DFT results

crystal & space group & system & method & remark & result \\
\hline
amorphous InGaZnO4 & - & Ga atom (bonded to 5 O; to 6 O without the defect; 3.49 Å from the defect) at interstitial H (charge -1; as a hydroxyl; nearest metals Ga at 2.5 Å, In at 2.7 Å, In at 2.9 Å, In at 2.9 Å and Zn at 3.0 Å) & HSE06 on r²SCAN geometries & such values missed their lab check; a learned potential made the glass; it may ionize in a larger cell; metals trap two of the electrons, and in HSE06 such forms are almost never as stable as charge +1; includes a lasting rearrangement of the glass & ⁷¹Ga C_Q -24.9 MHz \\
stack of monoclinic HfO2(010) between TiN(001) electrodes with 7.5 more O per nm² & - & interface index 2 & LAK & one small model of the interface; the same calculation in HSE06 failed its lab check & oxide conduction band minimum relative to the Fermi level 2.04 eV \\
silanol-terminated SiO$_2$ (α-cristobalite, (101) face) with 4.9 single ≡Si–OH sites per nm² & - & N atom (in C6H18HfN3; bonded to 2 C and Hf; one of 2 alike) of the adsorbed product of the step O-Hf(NEtMe)3* + NH3 → O-Hf(NH2)(NEtMe)2* + HNEtMe (earlier: Hf(NEtMe)4 binds at O-H and loses NEtMe as HNEtMe), surface coverage 0.61 nm⁻² & HSE06 ΔSCF on r²SCAN+rVV10 geometries & its lab check passed, but had no case like this; the product may have lower forms & N 1s core ionization energy (relative to the vacuum level of the surface with no adsorbate, calibrated using one experimental peak) 402.89 eV \\
bare (010) face of alpha-phase MoO$_3$ & - & ligand transfer O* + BBr3 → O-BBr2* + Br*, which hands Br to a top Mo atom (originally bonded to 6 O), A = 1.29 nm² per surface cell & r²SCAN+rVV10 & not checked against measurements; a higher saddle may lie on the way; the saddle covers only a later part of the step; the slab may be too thin & apparent activation barrier relative to the separated reactants 0.08 eV \\
decomposition of surface-bound CH$_3$NCH to surface-bound CH$_2$NCH and hydrogen adatom on Ir(111) & - & - & rev-vdW-DF2 & not checked against measurements & ΔE of reaction with adsorbates at infinite separation 0.19 eV \\
homogeneous gas reaction TiCl$_4$ + SiH$_3$ → TiCl$_3$ + SiH$_3$Cl (abstraction route) & - & - & ωB97X-D3(BJ) & - & bond length r(Ti–Cl) (reactant 1, reacting bond) 2.16 Å; Mayer bond order (MBO) of the reactive Ti–Cl bond in the first reactant 1.20; first reactant's Hirshfeld charge on titanium 0.42 e \\
missing oxygen atom in amorphous In-Ga-Zn oxide with In, Ga and Zn in the atomic ratio 2:1:2 & - & mean over 3 sites with 1 In + 1 Ga + 1 Zn around the O site, Fermi level at the conduction band minimum, against ½O2 & hybrid DFT (HSE06) & a learned potential made the glass; not checked against measurements & defect formation energy E^f[X^q] for q = +2 2.46 eV \\
bare tungsten(110) & - & MoCl5 adsorbed on a full inhibitor layer of acetylacetone (enol) (bound by Hacac → C5H7O2* + ½ H2; 2.7 per nm²), 1.48 nm² slab cell, gas phase at 10 Pa & transition-state theory on optB88-vdW//r²SCAN+rVV10 & not checked against measurements; the inhibitors move aside, over an unknown barrier; with estimated vibrations & log10 of the equilibrium site occupancy (fraction of sites) by the intact molecule at 400 °C, neglecting reactions -7.1 \\
amorphous organosilica (SiCOH) with a quarter of its siloxane linkages replaced by Si-CH$_2$-Si (represented by Si$_{32}$C$_{16}$O$_{48}$H$_{32}$) & - & reaction Si-C + H2O → Si-OH + H-C of one molecule with one Si-C bond, single site chosen for a low-energy transition state: bond length 1.84 Å, Si under attack with 2 O and 2 C neighbors, departing C with 2 H and 2 Si neighbors and angles to the bond of 105°, 113° and 122° & rev-vdW-DF2 on r²SCAN+rVV10 geometries & barely checked against measurements; the glass is a bond-switching model; probably about 0.2 eV too low, to judge by coupled cluster on molecules & energy of the activated complex relative to the free gas and the bare glass 1.64 eV; barrier height from the molecule's lowest-energy configuration adjacent to the bond 2.02 eV \\
Cd + Te system (two neutral atoms in free space) & - & lowest potential curve found, separated-atom asymptote set to zero & scalar-relativistic CCSD(T) & not checked against measurements; less sure, as one determinant describes the pair poorly & interatomic potential energy U(r) at r = 0.8 Å 709.6 eV; interatomic potential energy U(r) at r = 0.9 Å 454.3 eV \\
TaCl adsorbed on Al-terminated Al3Ta(110) & - & - & r²SCAN+rVV10//rev-vdW-DF2 & the same calculation in rev-vdW-DF2 missed its lab check & formation energy E$_f$ with respect to solid tantalum and gaseous HCl and H$_2$ -0.28 eV \\
monoclinic HfZrO$_4$ (hafnium zirconate) & P2$_1$, No. 4 & Bi incorporated on the Zr sublattice, ordered alloy, chemical potentials referenced to the elemental phases & rev-vdW-DF2 with HSE06 band edges & not checked against measurements & E$_{form}$ (E$_F$ at midgap) 7.39 eV; ground-state defect charge for E$_F$ − E$_V$ = E$_g$/2 -1 e \\
electron-induced heterolytic cleavage SiHBr$_2$ → SiBr$_2$⁺ + H⁻ in the gas phase & - & - & ωB97M-V//ωB97X-D3(BJ) & not checked against measurements & thermodynamic energy threshold E$_{thr}$ at 0 K 10.40 eV \\
He + Kr system (two neutral atoms in free space) & - & lowest potential curve found, separated-atom asymptote set to zero & scalar-relativistic ωB97M-V & the same calculation in r2SCAN missed its lab check on noble gases' repulsion below 80 eV & interatomic potential energy U(r) at r = 2.2 Å 0.460 eV; interatomic potential energy U(r) at r = 2.4 Å 0.212 eV; interatomic potential energy U(r) at r = 2.6 Å 0.093 eV; interatomic potential energy U(r) at r = 2.8 Å 0.038 eV; interatomic potential energy U(r) at r = 3 Å 0.014 eV \\
surface-bound RuCl(CO) on aluminum-terminated RuAl(100) & - & - & RPBE//rev-vdW-DF2 & the same calculation in rev-vdW-DF2 missed its lab check & E$_{form}$ (ref. Ru(s), CH$_4$(g), H$_2$O(g), HCl(g), H$_2$(g)) 0.45 eV \\
MoF$_6$* → MoF$_5$* + F* on Si-terminated tetragonal MoSi$_2$(112) with 9.7 F/nm² preadsorbed & - & lateral cell area: 1.24 nm² & optB88-vdW//rev-vdW-DF2 & the same calculation in rev-vdW-DF2 missed its lab check on clean surfaces' barriers; the surface itself rearranges; the layer rearranges into a higher form than its reference, and a lower one may exist; an adsorbed state may be short-lived; it may split as it lands; the barrier may be too high, as the path starts above the reactants' lowest state; may include a further rebuilding of the surface & activation barrier for the back reaction starting from separately adsorbed products 0.23 eV \\
amorphous In-Ga-Zn oxide (In:Ga:Zn = 1:4:1) & - & O atom (bonded to 2 In, 1 Ga and 1 Zn; 3.63 Å from the defect) at an O vacancy (charge +2; the missing O was bonded to 2 In and 1 Ga; nearest metals Ga at 2.2 Å, In at 2.5 Å, In at 2.6 Å, Ga at 3.1 Å and In at 3.4 Å) & DFT (r2SCAN) & such values missed their lab check; a learned potential made the glass & oxygen-17 quadrupolar coupling C_Q -3.33 MHz; η$_Q$ 0.46 \\
Cu2O(100) with 5.6 bridging OH per nm² (a model of copper's native oxide) & - & bis(ethylcyclopentadienyl)ruthenium adsorbed on a full inhibitor layer of (dimethylamino)trimethylsilane (bound by SiMe3(NMe2) + H* → SiC3H9* + C2H7N; 2.8 per nm²), less one molecule per cell,, 1.43 nm² cell & transition-state theory on rev-vdW-DF2//r²SCAN+rVV10 & not checked against measurements; with estimated vibrations & Arrhenius parameter E$_a$ of molecular desorption at 250 °C 0.61 eV; decadic logarithm of the molecular desorption rate constant in s⁻¹ at 150 °C 10.9; decadic logarithm of the molecular desorption rate constant in s⁻¹ at 250 °C 12.3 \\
an O vacancy with added N near the interface of amorphous HfO2 on amorphous InGaZn4O7 & - & 2.7 Å into the amorphous InGaZn4O7 from interface 1 & DFT (r2SCAN) & one site in one model; a metastable level in HSE06; the glass itself may hold the carrier; includes a wider rearrangement of the stack; the same calculation in HSE06 missed its lab check & +2/+1 trap level above the valence band edge of amorphous InGaZn$_4$O$_7$ 1.11 eV \\
In+Ta co-substituted ZrO$_2$ with the tetragonal P42/nmc structure (cation-site fractions: 3.12% In, 3.12% Ta) & - & zero stress, one Zr$_{30}$InTaO$_{64}$ special quasirandom structure (SQS) & DFT (PBEsol) & not checked against measurements & mean high-frequency relative permittivity 5.58 \\
reaction TiBr4* + SiI3* → TiBr3* + SiBrI3* on Si-terminated TiSi(210) (axes b < c < a) & - & - & RPBE//rev-vdW-DF2 & this method puts whole depositions too far uphill; an adsorbate has partly split & ΔE of reaction with adsorbates at infinite separation 0.00 eV \\
amorphous phase of Zr$_2$Al$_2$O$_7$ & - & reaction Al-O + NH3 → Al-NH2 + H-O of one molecule with one Al-O bond, attack on the Al of one AlO4 unit, at a 1.79 Å bond selected for a low-lying product, leaving O shared by 2 Al and 1 Zr at 112° and 135° to that bond & r²SCAN+rVV10 & this method missed its lab check on reaction energies; a learned potential made the glass; other bonds change too; the search is unsure in glasses with a metal; the attacked bond doesn't fully break & ΔE$_{rxn}$ (vs. free molecule + empty glass, negative = favourable) 0.11 eV \\
Ne + As system (two neutral atoms in free space) & - & lowest-lying state found, unrestricted orbitals & scalar-relativistic r²SCAN & - & difference between the numbers of majority- and minority-spin electrons at 0.15 Å 1; difference between the numbers of majority- and minority-spin electrons at 0.2 Å 1; difference between the numbers of majority- and minority-spin electrons at 0.25 Å 1; difference between the numbers of majority- and minority-spin electrons at 0.3 Å 1; difference between the numbers of majority- and minority-spin electrons at 0.35 Å 1; difference between the numbers of majority- and minority-spin electrons at 0.4 Å 1 \\
bare CoSi2(111), ending in a Si-Co-Si trilayer & - & C atom (bonded to 3 H and C; one of 2 alike) of intact adsorbed SiH3(NEt2), coverage 0.91 per nm² & PBEsol ΔSCF on r²SCAN+rVV10 geometries & its lab check passed, but had no case like this; at best metastable, as a reacted form is lower & C 1s BE (vs. E$_F$, one-point calibration to experiment) 284.84 eV \\